the reaction Ti(N(CH3)2)3Cp(g) + 2 SiHCl3(g) → TiSi(s) + SiCl4(g) + 4 C2H4(g) + 3 HCN(g) + 2 H2(g) + 2 HCl(g) was studied in r2SCAN+rVV10//rev-vdW-DF2 (remark: this method missed its lab check, putting depositions too far uphill), where its electronic reaction energy equals 10.47 eV, its reaction free energy with each gas at 1 bar (200 °C) equals 3.21 eV, its reaction free energy with each gas at 1 bar (300 °C) equals 1.90 eV and its reaction free energy with each gas at 1 bar (400 °C) equals 0.59 eV.